{"formula": "an O vacancy near the interface of amorphous La2O3 on amorphous SiO2", "case": "0.3 Å into the amorphous SiO2 from interface 1, at a site bonded to 2 La + 1 Si", "xc": "TASK", "remark": "one site in one model; a metastable level in HSE06; the same calculation in HSE06 missed its lab check", "E(+1/0) − EV, with EV of amorphous La2O3 [eV]": 1.84}